DFT results

- 4H-SiC (space group P6₃mc) in which P replaces 2.78% of the Si atoms (1.3×10²¹ cm⁻³), ordered neutral k-site dopants, 4 C neighbors, undoped-host lattice (r2SCAN), site sym. 3m, w/o SOC: DFT-r2SCAN (remark: the same calculation in HSE06 missed its lab check; another form is close in energy, and other methods may prefer it) theoretical bandgap shift upon doping, measured between the host-like band edges -0.021 eV
- InAs (F-43m) with Cd on 3.7% of the In sites (6.6×10²⁰ cm⁻³), periodic array of neutral dopants, at the undoped r2SCAN+rVV10 lattice, no spin-orbit coupling: LAK on r2SCAN geometries (remark: the same calculation in HSE06 missed its lab check) theoretical bandgap shift upon doping, measured between the host-like band edges -0.024 eV
- InAs (space group F-43m) doped with Si to 1.1×10²¹ cm⁻³ (6.25% substitution of As), neutral dopant repeated periodically, cell clamped at the dopant-free r2SCAN+rVV10 lattice, SO coupling ignored: HSE06 on r2SCAN geometries (remark: this method missed its lab check) theoretical bandgap shift upon doping, measured between the host-like band edges 0.009 eV
- diamond-structure Si (Fd-3m) in which B replaces 1.85% of the atoms (N_B = 9.2×10²⁰ cm⁻³), periodically repeated neutral dopants, lattice constants fixed at the undoped r2SCAN values, no SOC: TASK on r2SCAN geometries (remark: the same calculation in HSE06 missed its lab check) theoretical bandgap shift upon doping, measured between the host-like band edges -0.020 eV